DFT results

| Compound | Space group | Case | Theory | Result |
|---|---|---|---|---|
| SnGe7 | No. 25 | Ga at the Sn position (GaSn), 1/4 substitution | GFN1-xTB (tight binding) | near-Fermi-level density of states (DOS, window half-width ≈ 0.4 eV) 0.127 states/eV per atom |
| TiTaMo2Si8 | C222 | neutral H interstitial, 24-atom cell | DFT (PBEsol) | near-Fermi-level density of states (DOS, window half-width ≈ 0.4 eV) 0.383 states/eV per atom |
| In4PAs2Sb | No. 6 | - | MACE-MPA-0 (machine-learned potential) | GH 19.47 GPa; VRH Young's modulus 51.70 GPa; highest zone-center phonon frequency of the computed cell 281.2 cm-1; Poisson's ratio (Voigt–Reuss–Hill average) 0.328; estimated Vickers hardness (empirical correlation) 2.940 GPa; polycrystalline P-wave velocity 3.823 km/s |
| LiAgCl2 | No. 156 | - | DFT (PBE) | a 4.076 Å; unit-cell parameter c 6.750 Å |